DFT results

Si dangling bond (backed by two Si and one O) with Sb in place of the Si near the interface of SiO2 on Si0.75Ge0.25(001) strained to Si, depth in Si₀.₇₅Ge₀.₂₅ = 0.8 Å, relative to interface 2 / hybrid DFT (HSE06) (remark: one site in one model) / net spin moment (charge state 0): 0.00 μB / length of the Sb atom's shortest bond, to O (charge state 0): 1.982 Å / intrinsic atomic orbital (IAO) charge of the Sb atom (charge state 0): 0.61 e
Ga replacing Hf near the interface of an amorphous HfO₂ layer on amorphous InGaZn₄O₇, d = 0.4 Å from interface 2 into a-HfO₂, local coordination 7 × O / hybrid DFT (HSE06) (remark: one site in one model) / net spin moment (charge state +1): 0.00 μB / length of the Ga atom's shortest bond, to O (charge state +1): 1.866 Å / intrinsic atomic orbital (IAO) charge of the Ga atom (charge state +1): 1.02 e
interstitial H near the interface of pseudomorphic In0.5Ga0.5P on GaAs(001), 5.3 Å into the In0.5Ga0.5P from interface 1, bonded to 1 P at charge +1, bonded to 1 Ga at charge -1 / hybrid DFT (HSE06) (remark: one site in one model; its depth differs with its charge) / net spin moment (charge state +1): 0.00 μB / length of the H atom's shortest bond, to P (charge state +1): 1.418 Å / intrinsic atomic orbital (IAO) charge of the H atom (charge state +1): -0.02 e
V_O + 2H defect close to the HfO₂/Si(001) interface, 2.7 Å into amorphous HfO₂ from interface 1, the upper Si(001) face against HfO₂ / hybrid DFT (HSE06) (remark: one site in one model) / net spin moment (charge state +2): 0.00 μB
an O vacancy with added N near the interface of Al2SiO5 on GaN(0001), 0.8 Å into the amorphous Al2SiO5 from interface 1, the Ga face, (0001), of GaN against Al2SiO5 / hybrid DFT (HSE06) (remark: one site in one model) / net spin moment (charge state 0): 1 μB / length of the N atom's shortest bond, to Al (charge state 0): 1.875 Å / intrinsic atomic orbital (IAO) charge of the N atom (charge state 0): -0.68 e / largest Hirshfeld spin of one atom, on N (charge state 0): 0.77 μB
a Si dangling bond (backed by two Si and one O) with added O near the interface of HfSiO4 on Si(001), 0.6 Å into the Si from interface 2, the lower (001) face of Si against HfSiO4 / hybrid DFT (HSE06) (remark: one site in one model; the passivant also bonds to other atoms) / net spin moment (charge state -1): 0.00 μB / length of the O atom's shortest bond, to Si (charge state -1): 1.637 Å / intrinsic atomic orbital (IAO) charge of the O atom (charge state -1): -0.89 e
vacant N site near the interface of Si₃N₄ on both polar faces of GaN, GaN (0001̄) N-face against Si₃N₄, interface 2, 0.8 Å into GaN, site bonded to 3 Ga + 1 Si / hybrid DFT (HSE06) (remark: one site in one model) / net spin moment (charge state -1): 0.00 μB / shortest distance across the vacancy, Si-Ga (charge state -1): 2.53 Å
N replacing O near the interface of an amorphous Al₂O₃ layer on amorphous InGa₃Zn₂O₈, at a depth of 2.5 Å in amorphous InGa₃Zn₂O₈ from interface 1, with 2 Ga and 2 Zn nearest neighbors / hybrid DFT (HSE06) (remark: one site in one model) / net spin moment (charge state -1): 0.00 μB / length of the N atom's shortest bond, to Ga (charge state -1): 1.840 Å / intrinsic atomic orbital (IAO) charge of the N atom (charge state -1): -1.25 e